Simulation summary

## hexagonal AlVO$_4$ (space group P6$_3$mc)
DFT (r2SCAN) results
powder d: 1.83 pm/V
largest d with pump and harmonic polarised alike: 3.09 pm/V
Miller ratio: 0.607 pm/V

## monoclinic MgZn$_2$O$_3$ (space group Cc)
DFT (r2SCAN) results
powder d: 4.54 pm/V
largest d with pump and harmonic polarised alike: 6.57 pm/V
Miller ratio: 0.232 pm/V

## Ba3SrCa2Mo2O12 (space group P-4m2)
DFT (r2SCAN) results
powder d: 0.22 pm/V
largest d with pump and harmonic polarised alike: 0.31 pm/V
Miller ratio: 0.006 pm/V

## orthorhombic BaAg$_2$SiS$_4$ (space group I222)
DFT (r2SCAN) results
powder d: 5.11 pm/V
largest d with pump and harmonic polarised alike: 6.98 pm/V
Miller ratio: 0.052 pm/V

## tetragonal AgBi(SeO$_4$)$_2$ (space group I$\bar{4}$)
DFT (r2SCAN) results
powder d: 5.15 pm/V
largest d with pump and harmonic polarised alike: 7.03 pm/V
Miller ratio: 0.110 pm/V

## hexagonal Ca$_7$H$_{12}$Cl$_2$ (space group P$\bar{6}$)
DFT (r2SCAN) results
powder d: 0.16 pm/V
largest d with pump and harmonic polarised alike: 0.23 pm/V
Miller ratio: 0.006 pm/V

## orthorhombic MgCdTe$_2$ (space group Pmc2$_1$)
DFT (r2SCAN) results
powder d: 15.2 pm/V
largest d with pump and harmonic polarised alike: 30.1 pm/V
Miller ratio: 0.123 pm/V

## hexagonal ZnS (space group P6$_3$mc)
DFT (r2SCAN) results
powder d: 6.14 pm/V
largest d with pump and harmonic polarised alike: 11.5 pm/V
Miller ratio: 0.071 pm/V